Calculated properties

Q: What does r²SCAN+D3(BJ) give for a neutral Mo monovacancy (6-fold site) in tetragonal B2 Mo3 in No. 127 (30-atom cell)?
A: The mean density of states in a window of roughly ±0.4 eV centred on E_F is 0.461 states/eV per atom.

Task: estimate the r2SCAN result for LaPd2As2 in Fmmm.
Answer: mean density of states in a window of roughly ±0.4 eV centred on E_F 0.318 states/eV per atom

Task: estimate the LDA result for a Zn-on-Sn substitution in hexagonal Cu3 Sn1 in No. 194 (1 in 6).
Answer: mean density of states in a window of roughly ±0.4 eV centred on E_F 0.283 states/eV per atom

Task: estimate the rev-vdW-DF2 result for orthorhombic ordered Hf0.6Zr0.4N in No. 71.
Answer: mean density of states in a window of roughly ±0.4 eV centred on E_F 0.298 states/eV per atom

Q: What does PBE give for an Y-on-La substitution in trigonal Au5 La2 Pd5 in No. 164 (1 in 6)?
A: The mean density of states in a window of roughly ±0.4 eV centred on E_F is 0.406 states/eV per atom.

Q: What does revTPSS give for Sn substituting for Bi in BiRuO3 in R3c (1 in 6) (remark: doubtful)?
A: The mean density of states in a window of roughly ±0.4 eV centred on E_F is 0.566 states/eV per atom.

Task: estimate the PBE result for a sheet of CdSn3O4 (remark: doubtful: a label or description may not fit the structure that was computed).
Answer: mean density of states in a window of roughly ±0.4 eV centred on E_F 0.003 states/eV per atom

Task: estimate the rev-vdW-DF2 result for ZrTiAl2Sb2 in F222.
Answer: mean density of states in a window of roughly ±0.4 eV centred on E_F 0.462 states/eV per atom, arithmetic mean of the Voigt and Reuss shear moduli 57.51 GPa, Hill-averaged Young's modulus 142.3 GPa and Poisson's ratio (Voigt–Reuss–Hill average) 0.237

Q: What does PBE give for neutral B in an interstitial position in hexagonal Hf1 N2 W1 in No. 187 (32-atom cell)?
A: The mean density of states in a window of roughly ±0.4 eV centred on E_F is 0.410 states/eV per atom.

Task: estimate the PBEsol result for a Pd-on-Cu substitution (site 1 of 2) in tetragonal Cu3 Sb1 Se4 in No. 121 (1 in 12).
Answer: mean density of states in a window of roughly ±0.4 eV centred on E_F 0.429 states/eV per atom

Task: estimate the PBEsol result for a Pb-on-Tl substitution in ZrAl3-type Pd3Tl in No. 139 (12.5% Pb).
Answer: mean density of states in a window of roughly ±0.4 eV centred on E_F 0.426 states/eV per atom

Task: estimate the r2SCAN result for a neutral N monovacancy in trigonal ordered Zr0.5Ti0.5N in No. 156 (36-atom cell).
Answer: mean density of states in a window of roughly ±0.4 eV centred on E_F 0.326 states/eV per atom

Q: What does r2SCAN give for monoclinic Ag5 Cu1 Sn2 in No. 6?
A: The mean density of states in a window of roughly ±0.4 eV centred on E_F is 0.246 states/eV per atom.

Q: What does PBEsol give for a neutral Si monovacancy (site 2 of 4) in monoclinic C1 Si4 in No. 12 (30-atom cell)?
A: The mean density of states in a window of roughly ±0.4 eV centred on E_F is 0.159 states/eV per atom.

Task: estimate the LDA result for a neutral Zr monovacancy in trigonal ordered Hf0.5Zr0.5S1.5Te0.5 in No. 156 (24-atom cell).
Answer: mean density of states in a window of roughly ±0.4 eV centred on E_F 0.216 states/eV per atom

Task: estimate the PBE result for a neutral Pt monovacancy in 1T-PtSe2 (under -2% of biaxial strain in the (0001) plane, 27-atom cell).
Answer: mean density of states in a window of roughly ±0.4 eV centred on E_F 0.290 states/eV per atom

Q: What does LDA give for a neutral Cd monovacancy in B2 AgCd (32-atom cell)?
A: The mean density of states in a window of roughly ±0.4 eV centred on E_F is 0.289 states/eV per atom.

Q: What does LDA give for ThRh2Si2 in I4/mmm?
A: The mean density of states in a window of roughly ±0.4 eV centred on E_F is 0.549 states/eV per atom.

Task: estimate the LDA result for hexagonal Mg1 Sc7 in No. 187 (remark: doubtful).
Answer: mean density of states in a window of roughly ±0.4 eV centred on E_F 1.655 states/eV per atom

Task: estimate the r2SCAN result for an O-on-C substitution in hexagonal C2 Mo1 Ta1 in No. 187 (1 in 24).
Answer: mean density of states in a window of roughly ±0.4 eV centred on E_F 0.435 states/eV per atom

Q: What does LDA give for a neutral O monovacancy (next to 2 Cu) in tetragonal Cu1 O4 Sn3 in No. 99 (32-atom cell)?
A: The mean density of states in a window of roughly ±0.4 eV centred on E_F is 0.179 states/eV per atom.

Task: estimate the LDA result for a Sn-on-In substitution in rhombohedral Au1 In1 Sb2 in No. 160 (1 in 7).
Answer: mean density of states in a window of roughly ±0.4 eV centred on E_F 0.603 states/eV per atom

Q: What does PBEsol give for As substituting for Si (5-fold site) in LaIrSi3 in I4mm (1 in 15)?
A: The mean density of states in a window of roughly ±0.4 eV centred on E_F is 0.321 states/eV per atom.

Q: What does PBEsol give for a P-on-C substitution in orthorhombic C1 Nb2 in No. 62 (1 in 8)?
A: The mean density of states in a window of roughly ±0.4 eV centred on E_F is 0.461 states/eV per atom.